At the HSE06-D3(BJ)//r2SCAN+rVV10 level, H2O adsorbed on a full inhibitor layer of acetic acid (bound by AcOH + OH* → C2H3O2* + H2O; 4.1 per nm²) on amorphous TiO2 with 4.1 OH per nm² (1.46 nm² cell) (remark: r2SCAN+rVV10 missed its lab check on layers' densities and losses; includes a rearrangement of the surface; one patch of a glass that a learned potential made) shows an energy of molecular adsorption, with negative values meaning bound of -0.65 eV.